Ti₂O, slab model of the (10-11) surface, ≈11 Å thick, Ti → Ni substitution at the outermost Ti sites
functional: r²SCAN
WF: 4.24 eV